Within optB88-vdW//rev-vdW-DF2, N₂ adsorbed on Rh(111) already carrying 9.9 O adatoms per square nanometre (A = 1.01 nm²) (remark: the same calculation in rev-vdW-DF2 missed its lab check on clean surfaces; the search may have missed a lower arrangement of the layer) is found to have an adsorption energy (negative if bound) of -0.19 eV. Within HSE06, a regular Hf-O bond near the interface of HfO2/nitrided SiO2 on Si(001) (1.1 Å into the amorphous SiO2 from interface 2, the first interface of SiO2 with HfO2, total charge 0, reaction: Hf-O + H2O → Hf-OH + H-O) (remark: one path at one site in one model; no saddle lies above both ends; not checked against measurements) is found to have a forward barrier of 2.17 eV.